Computed values

We ran DFT (r2SCAN) on an O atom (bonded to 1 In and 2 Ga; 2.65 Å from the defect) at an O vacancy holding two H (charge 0; as two H on metals; the missing O was bonded to 1 In and 2 Ga; nearest metals Ga at 1.9 Å, In at 2.4 Å, In at 3.1 Å, Ga at 3.3 Å and Ga at 3.4 Å) in amorphous In-Ga mixed oxide with a molar In-to-Ga ratio of 1:2 (remark: such values missed their lab check; a learned potential made the glass; includes a lasting rearrangement of the glass) and found that its electric quadrupole coupling constant C_Q of the O-17 nucleus is 5.00 MHz and its electric field gradient asymmetry parameter is 0.41.
When thermal ALD of rhodium films on Rh(211) from the β-diketonate precursor Rh(acac)(CO)₂ with Al(CH₃)₃ as the second reactant (doses: 10 Pa for 2 s then 100 Pa for 10 s, with 5 s purges, acac: acetylacetonate) is calculated with a mean-field microkinetic model on rev-vdW-DF2 (worse than guessing on published processes) (remark: this model missed its lab check; every site acts as a step edge in the model; the precursor already loosens a ligand as it lands; the model has no sink for the precursor's carbon, so any that stays limits growth; saturation is unsure, as dense layers rebuild the surface; no growth of Rh, with solid C favoured; that may be false, as this functional puts deposition too far uphill; not yet steady), the net Rh gain per ALD cycle at a substrate temperature of 400 °C is 0.00 atoms/nm².
We ran DFT (LDA) on a parallel bilayer of WSi2N4 on MoSi2N4 in AbBcBbA AbBcBbA stacking (site order bottom to top, uppercase = anion, coherently strained layers) (remark: not checked against measurements) and found that its energy relative to AbBcBbA BcCaCcB stacking is 41.49 meV per unit cell, its van der Waals gap (distance between facing atomic planes) is 3.622 angstrom and its dipole potential step (upper vacuum relative to lower vacuum) is 1.2 mV.
We ran LAK on r2SCAN geometries on SiGe (F-43m) with Sb on 3.12% of the Ge sites (7.3×10²⁰ cm⁻³) (ordered alloy, periodic array of neutral dopants, at the undoped r2SCAN lattice, no spin-orbit coupling) (remark: not checked against measurements) and found that its EV(doped) − EV(undoped) with the host cores aligned is -0.046 eV, its Bloch spectral weight of the VB edge is 100 %, its fraction of the valence band edge state on antimony is 2.4 %, its doping-induced conduction band edge shift (aligned at the host cores) is -0.060 eV, its Bloch spectral weight of the CB edge is 99 % and its antimony character of the conduction band edge is 4.8 %.